{"formula": "Mg5Se4I2", "sg": "P-3m1", "xc": "r²SCAN+rVV10", "E_coh [eV/atom]": 3.45}
{"formula": "BaH2BO3(OH)", "sg": "P21", "xc": "r²SCAN+rVV10", "E_coh [eV/atom]": 5.05}